r2SCAN predicts that YZnSi (P-6m2, hexagonal) has a rigidity modulus of 72 GPa and a tensile modulus of 171 GPa.
PBEsol predicts that ZrCd2 (I4/mmm, tetragonal) has an incompressibility of 90 GPa.
r2SCAN gives K2NaSbSe2S2 (Fmm2, orthorhombic) an optical dielectric constant calculated with r2SCAN of 4.34.
r2SCAN gives GaAl2C (P63/mmc, hexagonal) an incompressibility of 115 GPa.